{"compound": "HgZn5Te6", "space_group": "#156", "method": "rVV10", "calculated widest gap near the Fermi level [eV]": 0.277, "calculated gap between filled and empty levels [eV]": 0.277}
{"compound": "2H-CuAlO2", "space_group": "#194", "system": "Tl_Al, 1 in 18", "method": "MS-B86bl", "calculated widest gap near the Fermi level [eV]": 1.708, "calculated gap between filled and empty levels [eV]": 1.708}
{"compound": "Cd3HgZn3S7", "space_group": "#160", "method": "r²SCAN+D3(BJ)", "calculated widest gap near the Fermi level [eV]": 1.083, "calculated gap between filled and empty levels [eV]": 1.083}
{"compound": "KTlO2", "space_group": "#166", "system": "Cd_Tl, 1 in 13", "method": "PBE0", "calculated widest gap near the Fermi level [eV]": 1.486, "calculated gap between filled and empty levels [eV]": 1.246, "net spin moment of the cell [μB]": 1, "largest spin moment on one atom [μB]": 0.139}